crystal; space group; case; method; remark; result
tetragonal Co1 N1; No. 131; -; r2SCAN; -; theoretical band-gap energy 0.00 eV
trigonal Co1 Ir2; No. 164; -; r2SCAN; -; formation energy per atom 0.04 eV/atom
TiMoN4H2; Pm; -; HSE06; -; theoretical band-gap energy 1.89 eV
WCoSi; Ama2; -; r2SCAN; -; "transport spin polarization (negative if minority spins dominate) 0.00 %; lowest Drude plasma frequency in any crystal direction 1.50 eV; free-carrier plasma frequency along the direction where it is highest 2.57 eV; resistivity–mean free path product 36.6 10⁻¹⁶ Ω m²; (ρλ)_min (best transport axis) 23.8 10⁻¹⁶ Ω m²; resistivity–mean free path product along the least favorable axis 58.2 10⁻¹⁶ Ω m²"
triclinic Cs9 K3 Mn2 O24 W4; No. 1; -; r²SCAN+U; the magnetic order is undecided; magnetic moment per atom 0.05 μ_B/atom
monoclinic C3 Cr1 Fe1 Ta2; No. 8; -; r2SCAN; -; "maximum local magnetic moment 2.36 μ_B; magnetization 0.00 T; magnitude of the spin polarization at the Fermi level 0.00 %; E(lowest non-FM order) − E(FM) -79 meV per magnetic atom"
tetragonal H2 Li1 Pd1; No. 141; -; r2SCAN; -; "shear modulus 46 GPa; Young's modulus of elasticity 118 GPa"
Al3RuO6; R-3c; -; r2SCAN; -; "calculated density 5.11 g cm⁻³; formation energy with respect to competing phases 83 meV atom⁻¹; cohesion energy 6.08 eV/atom"
cubic Nb1 Re2 Ta1; No. 225; -; PBEsol; -; magnetic moment per atom 0.00 μ_B/atom
monoclinic Ca1 O6 V2; No. 12; interstitial Li atom; r2SCAN; may include the filling of a band; "single-atom lithium binding energy in the host 2.00 eV; insertion voltage V_ins (one Li atom added) 2.00 V"
cubic Al4 Ge1 Pd8 Zn3; No. 221; -; r2SCAN; -; theoretical band-gap energy 0.00 eV
Ba8O7(O2); I4/mmm; -; r2SCAN; -; "shear modulus 36 GPa; Young's modulus of elasticity 94 GPa"
double perovskite Sr2AlTaO6; No. 225; -; r²SCAN, without spin-orbit coupling, over all directions; -; electron band mass 1.01 m0
tetragonal F6 Li2 V1(110) slab; No. 136; -; HSE06, as a correction to r²SCAN+rVV10; -; "ionisation potential at the HSE06 level 9.22 eV; depth of the HSE06 conduction band edge below the vacuum level at the most stable surface 5.78 eV"
ThPaN2; P4/mmm; -; r2SCAN; -; "calculated density 12.62 g cm⁻³; formation energy with respect to competing phases 43 meV atom⁻¹; cohesion energy 7.19 eV/atom; electronic DOS g(E_F) 0.48 per eV per atom"
orthorhombic Lu2 S2 Se1; No. 71; -; r²SCAN+rVV10; -; magnetic moment per atom 0.00 μ_B/atom
rhombohedral C2 Nb1 V1(10-14) slab; No. 166; -; the study of adsorption in HSE06 (starting from r²SCAN's structures); -; H adsorption energy (HSE06) 0.08 eV
orthorhombic Al1 Fe1 Ir3 Li1(102) slab; No. 38; -; r2SCAN; -; surface energy per unit area 2.58 J/m2
orthorhombic Ba1 La2 Se1 Sn2; No. 59; -; r²SCAN+rVV10; -; "calculated density 6.10 g cm⁻³; formation energy with respect to competing phases 20 meV atom⁻¹; cohesion energy 4.79 eV/atom; electronic DOS g(E_F) 0.55 per eV per atom"
tetragonal Al1 O32 Ti15; No. 119; -; r2SCAN; -; "calculated density 3.85 g cm⁻³; formation energy with respect to competing phases 33 meV atom⁻¹; cohesion energy 6.68 eV/atom"
monoclinic Ac2 Mo3 O12; No. 15; -; r2SCAN; -; incompressibility 54 GPa
In3AlN4; I-42m; (112) surface; r²SCAN+rVV10; may be polar; surface energy per unit area 2.57 J/m2
Hf5Ti17Sb2O48; P1; -; HSE06; -; "calculated density 5.80 g cm⁻³; formation energy with respect to competing phases 58 meV atom⁻¹"
monoclinic Ge2 O7 Tl2(20-1) slab; No. 12; -; r2SCAN; -; surface energy per unit area 0.86 J/m2
orthorhombic Pt1 Rb6 Te2; No. 71; -; r²SCAN+rVV10; -; magnetic moment per atom 0.00 μ_B/atom
rhombohedral Cl3 Li1 Mg1; No. 161; ion: Mn2+; r²SCAN+U, scaled to measurement; -; E_em(Mn²⁺) from r²SCAN+U 2.07 eV
hexagonal Ru5 Si1; No. 189; -; r2SCAN; -; formation energy per atom -0.03 eV/atom
hexagonal Ir2 Mo2 N1; No. 194; -; r2SCAN; -; magnetic moment per atom 0.00 μ_B/atom
trigonal Bi2 S2 Te1; No. 150; -; rev-vdW-DF2; -; magnetic moment per atom 0.00 μ_B/atom
cubic K7 Li1 Si8; No. 205; -; r2SCAN; -; "calculated density 1.72 g cm⁻³; formation energy with respect to competing phases -16 meV atom⁻¹; cohesion energy 2.98 eV/atom"
tetragonal Ge2 O7 Tb2; No. 92; -; HSE06; 4f levels left out; "theoretical minimum direct band gap 5.75 eV; theoretical band gap with SOC 5.73 eV"
orthorhombic O7 Sb1 Sm3; No. 63; -; r2SCAN; -; "calculated density 7.36 g cm⁻³; formation energy with respect to competing phases -66 meV atom⁻¹"